compound & theory & Ta-H distance (new bond in the first product) [Å] & Ta-H Mayer bond order (new bond in the first product) & Hirshfeld charge on the Ta in the first product [e] & Ge-I distance (new bond in the second product) [Å] & Ge-I Mayer bond order (new bond in the second product) & Hirshfeld charge on the Ge in the second product [e] \\
\hline
ligand redistribution TaI5(g) + GeH4(g) → TaHI4(g) + GeH3I(g) & ωB97X-D3(BJ) & 1.72 & 0.93 & 0.34 & 2.49 & 1.04 & 0.27 \\